First-principles data

amorphous indium gallium zinc oxide with an atomic ratio of In:Ga:Zn = 3:2:1, In atom (bonded to 5 O; to 6 O without the defect; 2.46 Å from the defect) at an O vacancy holding one H (charge +1; as H on metal; the missing O was bonded to 1 In, 1 Ga and 2 Zn; nearest metals Ga at 1.9 Å, Zn at 2.3 Å, In at 2.5 Å, Zn at 2.6 Å and Ga at 3.2 Å) by LAK on r2SCAN geometries (remark: such values missed their lab check, which had only other elements; a learned potential made the glass; includes a lasting rearrangement of the glass; the sign means little, as η is near 1) → quadrupole coupling C_Q of ¹¹⁵In 144 MHz
amorphous oxide of In and Ga in the atomic ratio 2:1, In atom (bonded to 6 O at 2.08 to 2.41 Å), sample 8, generated by quenching, no defect introduced by HSE06 on r2SCAN geometries (remark: such values missed their lab check, which had only other elements; a learned potential made the glass) → quadrupole coupling C_Q of ¹¹⁵In 325 MHz